Computed values

Task: estimate the r2SCAN + Kubo-Greenwood on PBEsol geometries result for random vacancies on the Co sublattice of CoSi2 (Fm-3m) (9% of Co sites, equivalent to 2.9 per 100 total lattice sites, no thermal vibrations, isotropic average) (remark: not checked against measurements).
Answer: residual electrical resistivity 27.4 uOhm cm and residual resistivity per unit defect concentration 9.5 μΩ cm per % of sites

Q: What does PBEsol + Kubo-Greenwood give for aluminum atoms randomly occupying iridium lattice sites in AlIr (Pm-3m) (12% of Ir sites, equivalent to 6.1 per 100 total lattice sites, no thermal vibrations, isotropic average) (remark: not checked against measurements; over 15% unsure, as the sampled cells differ; the extrapolation to zero broadening is over 20% unsure; spin-orbit coupling, which is left out, would probably raise it)?
A: The residual electrical resistivity is 92.7 uOhm cm and the residual resistivity per unit defect concentration is 15 μΩ cm per % of sites.

Task: estimate the LDA + Kubo-Greenwood on PBEsol geometries result for aluminum atoms randomly occupying palladium lattice sites in Al3Pd2 (P-3m1) (15% of Pd sites, equivalent to 6.0 per 100 total lattice sites, no thermal vibrations, isotropic average) (remark: not checked against measurements).
Answer: residual electrical resistivity 45.9 uOhm cm and residual resistivity per unit defect concentration 7.6 μΩ cm per % of sites

Q: What does r2SCAN + Kubo-Greenwood on PBEsol geometries give for silicon atoms randomly occupying rhodium lattice sites in RhSi (Pnma) (6% of Rh sites, equivalent to 3.0 per 100 total lattice sites, no thermal vibrations, isotropic average) (remark: not checked against measurements; may be somewhat high, as the method gives the perfect crystal a resistivity too; the host has few or slow carriers, so it may be off severalfold; a cell changed shape, which a film might not allow)?
A: The residual electrical resistivity is 121 uOhm cm and the residual resistivity per unit defect concentration is 40 μΩ cm per % of sites.

Task: estimate the LDA + Kubo-Greenwood on PBEsol geometries result for random vacancies on the Si sublattice of PdSi (Pnma) (12% of Si sites, equivalent to 6.2 per 100 total lattice sites, no thermal vibrations, isotropic average) (remark: not checked against measurements; a cell changed shape, which a film might not allow).
Answer: residual electrical resistivity 94.0 uOhm cm and residual resistivity per unit defect concentration 15 μΩ cm per % of sites

Task: estimate the PBEsol + Kubo-Greenwood result for a random distribution of interstitial nitrogen in NiSi (Pnma) (concentration of 12.0 per 100 host sites, no thermal vibrations, isotropic average) (remark: not checked against measurements; a cell changed shape, which a film might not allow).
Answer: residual electrical resistivity 190 uOhm cm and residual resistivity per unit defect concentration 16 μΩ cm per % of sites

Task: estimate the r2SCAN + Kubo-Greenwood on PBEsol geometries result for randomly placed O atoms on N sites in ZrN (Fm-3m) (2.9 per 100 lattice sites, or 6% of the N sites, atoms at rest, averaged over directions) (remark: not checked against measurements).
Answer: residual electrical resistivity 8.4 uOhm cm and residual resistivity per unit defect concentration 2.9 μΩ cm per % of sites

Task: estimate the r2SCAN + Kubo-Greenwood on PBEsol geometries result for randomly placed H atoms on N sites in TaN (P-6m2) (11.8 per 100 lattice sites, or 24% of the N sites, atoms at rest, averaged over directions) (remark: not checked against measurements; unreliable and perhaps mostly an artifact, as the method gives even the perfect crystal a sizable resistivity; the host has few or slow carriers, so it may be off severalfold; many defects may have changed form on relaxing; not fully relaxed).
Answer: residual electrical resistivity 432 uOhm cm and residual resistivity per unit defect concentration 37 μΩ cm per % of sites